At the PBEsol level, Sc2ZrIn (space group P4/mmm) shows a lowest ω_opt(Γ) (< 0 if imaginary) of 107.2 1/cm.
According to r2SCAN, NbW3 (space group Immm) (at 4 GPa) has a maximum first-shell W–neighbour separation r_max of 2.776 Å and a volume change of -1.378 %.
At the PBEsol level, NiB2 (space group P6_3/mmc) shows a lowest ω_opt(Γ) (< 0 if imaginary) of 216.2 1/cm.
At the PBEsol level, Zr3MnO (space group Pm-3m) shows a formation energy per atom of -1.04 eV/atom.
According to PBEsol, Cu2MgGeTe4 (space group I-4) has an elastic stiffness coefficient c44 of 25.40 GPa, a νH of 0.334, a longitudinal sound speed in the polycrystalline material of 3.730 km s⁻¹, a polycrystalline transverse sound velocity of 1.864 km s⁻¹ and a θD from elastic constants of 205.3 K.
According to HSE06, AgSO4 (silver(II) sulphate) (space group I-4) has a theoretical electronic band gap of 0.00 eV.
According to rSCAN, Li2CaPbBr6 (space group R3) (remark: doubtful: it includes the strain energy of another functional's geometry) has a formation energy per atom of -1.80 eV/atom.
At the OFR2 level, CsRb3Tl2In2Te4 (space group Pm) shows a volume of 41.2 Å³ per atom.
According to rVV10, WV3S8 (space group P-6m2) (on the lattice of WMo3S8) has a magnetization M of 0.22 Bohr magnetons per atom.
According to HSE06, MoPdGeSi (space group Pmn2_1) has a lowest ω_opt(Γ) (< 0 if imaginary) of 104.4 1/cm.
According to PBEsol, PtRhSi (space group F-43m) has a θD from elastic constants of 358.4 K.
According to r2SCAN+D3(BJ), Sr6AuN (space group C2/m) has a theoretical electronic band gap of 0.00 eV.
At the HSE06 level, ordered MgSe0.6Te0.4 (space group Imm2) shows a volume of 29.1 Å³ per atom.
At the DD-RSH-CAM level, ordered Mg0.5Cd0.5Te (space group I-42d) shows a theoretical lowest direct band-gap energy E_dir of 2.780 eV.
At the PET-OMAD-S (machine-learned potential) level, Ba3Se (space group R-3m) shows a volume of 50.3 Å³ per atom.
According to r2SCAN, LiNbO3-type lithium metatantalate (at a pressure of 10 GPa) has a volume change of -6.291 %.
At the PBEsol+DMFT level, BaPdO3 (space group P63mc) shows a theoretical electronic band gap of 2.71 eV.
At the PBEsol level, LaAgTe (space group P4/nmm) shows a bulk elastic modulus of 58 GPa.
According to r2SCAN, Na5H4Cl (space group Immm) has a formation energy per atom of -0.61 eV/atom.
According to LDA, Zr3N (space group P6_322) has a DOS within ~0.4 eV of EF of 0.767 states/eV per atom.
At the B1WC level, ordered Si0.5Ge0.5 (space group R-3m) (+0.75% isotropic strain within the (0001) plane) shows a theoretical electronic band gap of 1.12 eV. Measurements on Si0.5Ge0.5 (alloy, amorphous) find an optical gap of 1.45 eV (film, hydrogenated a-Si,Ge:H, about 50 at.% Ge, glow discharge, Tauc plot).
At the rVV10 level, SbAsOS2 (space group Cmc21) shows an electron effective mass of 0.33 m_0.
At the PBEsol level, SrPbS2O8 (space group P-3m1) (in the unit cell of SrCaS2O8) shows a theoretical lowest direct band-gap energy E_dir of 4.505 eV.
At the vdW-DF2 level, RbBiS2 (space group R3m) shows a formation energy per atom of -0.95 eV/atom.